{"compound": "hydroxylated m-HfO2(-111) with terminal and bridging OH coverages of 2.3 and 2.3 nm⁻²", "system": "surface Hf atom (bonded to 6 O, and to N of the adsorbate; 1.8 Å below the adsorbate-free surface's top heavy atom; one of 2 alike) beside the adsorbed product of the step O-H* + Sb(NMe2)3 → O-Sb(NMe2)2* + HNMe2, 0.76 nm⁻² coverage", "method": "r2SCAN ΔSCF on r2SCAN+rVV10 geometries", "remark": "its lab check passed, but had no case like this; the product may have lower forms; less sure, as electrons probably drifted into a level that the hole pulls down; less sure for a transition metal in a compound", "Hf 4f7/2 binding energy shift relative to the substrate peak [eV]": 0.06, "final-state (screening) contribution to the Hf 4f7/2 binding energy shift from the substrate line [eV]": 0.07}